{"formula": "rubidium tetrachlorochromate(II)", "sg": "I4/mmm, No. 139", "xc": "vdW-DF-cx", "magnetization M [μB/atom]": 0.57}